Calculated properties

With r2SCAN+rVV10, we obtain for La₂MgRu (Cmcm, orthorhombic) a principal component of the electric field gradient at the lanthanum site of -8.55 ×10²¹ V/m², a quadrupole asymmetry parameter for lanthanum of 0.69, a magnitude of the La quadrupole coupling constant of 42.6 MHz, a maximum lanthanum nuclear quadrupole resonance (NQR) frequency of 8.66 MHz, a principal component of the electric field gradient at the magnesium site of -1.74 ×10²¹ V/m² and a quadrupole asymmetry parameter for magnesium of 0.21.
With DFT-r2SCAN, we obtain for HfZr3Zn4 (P4/mmm) a principal component of the electric field gradient at the hafnium site of 1.48 ×10²¹ V/m², a quadrupole asymmetry parameter for hafnium of 0.00, a magnitude of the Hf quadrupole coupling constant of 121 MHz and a maximum hafnium nuclear quadrupole resonance (NQR) frequency of 25.9 MHz.